amorphous In-Ga-Zn-O (In:Ga:Zn = 2:1:3), O atom (bonded to 2 In and 2 Zn; 3.42 Å from the defect) at an O vacancy holding one H (charge +1; as H on metal; the missing O was bonded to 2 In and 2 Zn; nearest metals In at 1.9 Å, Zn at 1.9 Å, In at 2.4 Å, Zn at 2.4 Å and Zn at 3.7 Å) | r2SCAN (remark: not checked against measurements; a learned potential made the glass; without the cell's charged background, about 0.2 eV higher per unit of positive charge; with the core hole its sign may differ) | initial-state ΔBE(O 1s) vs. the O mean in the defect-free film -0.50 eV | change in the atom's initial-state O 1s binding energy on introducing the defect -0.02 eV
amorphous phase of InGaZnO4 (3 K/ps quench), O atom (bonded to 1 Ga and 2 Zn; 2.78 Å from the defect) at interstitial H (charge -1; as H on metal; nearest metals Zn at 1.7 Å, In at 2.0 Å, Ga at 2.4 Å, Zn at 3.0 Å and Ga at 3.1 Å) | r2SCAN (remark: not checked against measurements; a learned potential made the glass; usually not the lowest form at this charge; without the cell's charged background, about 0.2 eV higher per unit of positive charge; with the core hole its sign may differ) | initial-state ΔBE(O 1s) vs. the O mean in the defect-free film -0.46 eV | change in the atom's initial-state O 1s binding energy on introducing the defect -0.11 eV